Compound; Symmetry; Case; Theory; Remark; Result
alpha-quartz SiO2; P3221; point defect Au_i, total magnetic moment 1 μB for q = +2 and 0 μB for q = +1; HISS; such values missed their lab check; "relaxation energy in charge state +2, from the equilibrium geometry of charge state +1 1.14 eV; S (q = +2, from the q = +1 geometry) 32; effective vibrational quantum ħΩ at charge +2 along the generalized coordinate Q between charge states +2 and +1 28 meV; relaxation energy in charge state +1, from the equilibrium geometry of charge state +2 1.25 eV; S (q = +1, from the q = +2 geometry) 38; effective vibrational quantum ħΩ at charge +1 along the generalized coordinate Q between charge states +2 and +1 26 meV"
beta-Si3N4; P63/m; point defect Os_Si, total magnetic moment 1 μB for q = -3 and 2 μB for q = -4; r²SCAN; "one charge is never the lowest (negative U); the spin is unsure; an unsure charge correction; such values missed their lab check"; "relaxation energy in charge state -3, from the equilibrium geometry of charge state -4 0.90 eV; S (q = -3, from the q = -4 geometry) 18; effective vibrational quantum ħΩ at charge -3 along the generalized coordinate Q between charge states -3 and -4 42 meV; relaxation energy in charge state -4, from the equilibrium geometry of charge state -3 0.99 eV; S (q = -4, from the q = -3 geometry) 18; effective vibrational quantum ħΩ at charge -4 along the generalized coordinate Q between charge states -3 and -4 46 meV"
AlN; -; point defect Si_N, total magnetic moment 2 μB for q = +1 and 1 μB for q = 0; r²SCAN; such values missed their lab check; "relaxation energy in charge state +1, from the equilibrium geometry of charge state 0 0.70 eV; S (q = +1, from the q = 0 geometry) 15; effective vibrational quantum ħΩ at charge +1 along the generalized coordinate Q between charge states +1 and 0 37 meV; relaxation energy in charge state 0, from the equilibrium geometry of charge state +1 0.78 eV; S (q = 0, from the q = +1 geometry) 15; effective vibrational quantum ħΩ at charge 0 along the generalized coordinate Q between charge states +1 and 0 42 meV"
α-Al2O3; R-3c; Se on O's site, net spin 1 μB at charge +1 and 0 μB at charge 0; HISS; "one charge is never the lowest (negative U); such values missed their lab check"; "relaxation energy in charge state +1, from the equilibrium geometry of charge state 0 1.23 eV; S (q = +1, from the q = 0 geometry) 18; effective vibrational quantum ħΩ at charge +1 along the generalized coordinate Q between charge states +1 and 0 60 meV; relaxation energy in charge state 0, from the equilibrium geometry of charge state +1 1.30 eV; S (q = 0, from the q = +1 geometry) 18; effective vibrational quantum ħΩ at charge 0 along the generalized coordinate Q between charge states +1 and 0 64 meV"
monoclinic InGaZnO4; P2/m; Mg_Zn-V_O, no cation disorder, O site with first shell of 3 In + 1 Zn at mean distance 2.12 Å, net spin moment 0 μB in charge state +2 and 1 μB in charge state +1; HISS; "one charge is never the lowest (negative U); the pair isn't bound at some charges; such values missed their lab check"; "relaxation energy in charge state +2, from the equilibrium geometry of charge state +1 1.17 eV; S (q = +2, from the q = +1 geometry) 46; effective vibrational quantum ħΩ at charge +2 along the generalized coordinate Q between charge states +2 and +1 21 meV; effective vibrational quantum ħΩ at charge +1 along the generalized coordinate Q between charge states +2 and +1 21 meV; 0 K emission peak width (FWHM) for capture of a VBM hole by the +1 charge state 0.46 eV"
diamond cubic Si; Fd-3m; interstitial Rh, net spin 2 μB at charge +1 and 1 μB at charge 0; r²SCAN; such values missed their lab check; "relaxation energy in charge state +1, from the equilibrium geometry of charge state 0 0.03 eV; S (q = +1, from the q = 0 geometry) 2.1; effective vibrational quantum ħΩ at charge +1 along the generalized coordinate Q between charge states +1 and 0 16 meV; relaxation energy in charge state 0, from the equilibrium geometry of charge state +1 0.02 eV; S (q = 0, from the q = +1 geometry) 1.7; effective vibrational quantum ħΩ at charge 0 along the generalized coordinate Q between charge states +1 and 0 12 meV"
monoclinic HfO2; P21/c; Mo on Hf's site, net spin 1 μB at charge -3 and 0 μB at charge -4, in a metastable form at charge -3; HISS; "one charge is never the lowest (negative U); such values missed their lab check"; "relaxation energy in charge state -3, from the equilibrium geometry of charge state -4 1.05 eV; S (q = -3, from the q = -4 geometry) 35; effective vibrational quantum ħΩ at charge -3 along the generalized coordinate Q between charge states -3 and -4 24 meV; relaxation energy in charge state -4, from the equilibrium geometry of charge state -3 1.01 eV; S (q = -4, from the q = -3 geometry) 30; effective vibrational quantum ħΩ at charge -4 along the generalized coordinate Q between charge states -3 and -4 27 meV"
GaN; -; F_N-V_Ga, total magnetic moment 2 μB for q = +1 and 1 μB for q = 0; HSE06; "the spin is unsure; such values missed their lab check"; "relaxation energy in charge state +1, from the equilibrium geometry of charge state 0 0.50 eV; S (q = +1, from the q = 0 geometry) 12; effective vibrational quantum ħΩ at charge +1 along the generalized coordinate Q between charge states +1 and 0 34 meV; relaxation energy in charge state 0, from the equilibrium geometry of charge state +1 0.57 eV; S (q = 0, from the q = +1 geometry) 13; effective vibrational quantum ħΩ at charge 0 along the generalized coordinate Q between charge states +1 and 0 37 meV"
monoclinic ZrO2; -; point defect F_i, total magnetic moment 2 μB for q = +1 and 1 μB for q = 0, metastable configuration at q = 0; HSE06; "the same atoms are lower as another defect; from an extrapolated curve; such values missed their lab check"; "relaxation energy in charge state +1, from the equilibrium geometry of charge state 0 1.20 eV; S (q = +1, from the q = 0 geometry) 32"
4H-SiC; -; point defect Rh_i, total magnetic moment 0 μB for q = +3 and 1 μB for q = +2; HSE06; such values missed their lab check; "relaxation energy in charge state +3, from the equilibrium geometry of charge state +2 0.44 eV; S (q = +3, from the q = +2 geometry) 6.8; effective vibrational quantum ħΩ at charge +3 along the generalized coordinate Q between charge states +3 and +2 58 meV; relaxation energy in charge state +2, from the equilibrium geometry of charge state +3 0.40 eV; S (q = +2, from the q = +3 geometry) 6.5; effective vibrational quantum ħΩ at charge +2 along the generalized coordinate Q between charge states +3 and +2 54 meV"
β-Ga2O3; -; point defect Te_O, O site with 4 Ga ligands, mean bond length 2.01 Å, net spin moment 0 μB when the charge is +6 and 1 μB when it is +5, metastable geometry at charge +5; r²SCAN; "it has rearranged away from the named sites; the same atoms are lower as another defect; one charge is never the lowest (negative U); an unsure charge correction; from an extrapolated curve; such values missed their lab check"; "relaxation energy in charge state +5, from the equilibrium geometry of charge state +6 1.63 eV; S (q = +5, from the q = +6 geometry) 43"
diamond-cubic Ge; Fd-3m; Bi on Ge's site next to a vacancy of Ge, net spin 2 μB at charge -1 and 1 μB at charge -2; r²SCAN; "the spin is unsure; depends on the cell's size; such values missed their lab check"; "relaxation energy in charge state -1, from the equilibrium geometry of charge state -2 0.02 eV; S (q = -1, from the q = -2 geometry) 4.0; effective vibrational quantum ħΩ at charge -1 along the generalized coordinate Q between charge states -1 and -2 5 meV; relaxation energy in charge state -2, from the equilibrium geometry of charge state -1 0.03 eV; S (q = -2, from the q = -1 geometry) 4.4; effective vibrational quantum ħΩ at charge -2 along the generalized coordinate Q between charge states -1 and -2 6 meV"